[PET-OMAD-S (machine-learned potential)] ZnCd4Se5 [I-4]: volume = 26.9 Å³/atom
[PET-OMat-S (machine-learned potential)] Zr3Ru6Sn2Ge [Immm]: transverse speed of sound in a polycrystal = 3.161 km/s, elastic Debye temperature = 412.1 K
[DFT (PBEsol)] TaNb5N6 [No. 187]: elastic constant C33 = 671.3 GPa, elastic constant C44 = 215.5 GPa, Poisson's ratio (Hill average) = 0.240, longitudinal speed of sound in a polycrystal = 8.106 km/s, transverse speed of sound in a polycrystal = 4.740 km/s, elastic Debye temperature = 716.1 K
[DFT (PBEsol)] CaCu2Sn [No. 123], in the unit cell of CaPd2Sn: density of states within about 0.2 eV of the Fermi level = 0.460 states/eV per atom, mean Fermi velocity = 7.201 10⁵ m/s, Drude plasma energy (mean over directions) = 7.335 eV, Drude plasma energy (in the basal plane) = 6.340 eV, Drude plasma energy (along c) = 9.001 eV, resistivity times mean free path, ρλ (mean over directions) = 8.726 10⁻¹⁶ Ω m²
[MACE-MPA-0 (machine-learned potential)] Sc3ZnN [No. 176]: elastic constant C11 = 139.2 GPa, elastic constant C12 = 53.66 GPa, elastic constant C13 = 8.49 GPa, elastic constant C33 = 156.2 GPa, elastic constant C44 = -5.71 GPa
[DFT (r2SCAN)] Ca3CoC4 [No. 12], +0.5% (100) biaxial strain: density of states within about 0.2 eV of the Fermi level = 0.301 states/eV per atom, energy relative to the unstrained cell = 0.215 meV/atom, mean in-plane stress, positive in tension = 0.413 GPa
[vdW-DF-C09] ScPt3Al2 [No. 123], in the unit cell of ScIr3Al2: density of states within about 0.2 eV of the Fermi level = 0.405 states/eV per atom
[PET-OMAD-S (machine-learned potential)] Pb3CdSe4 [No. 12]: bulk modulus = 52 GPa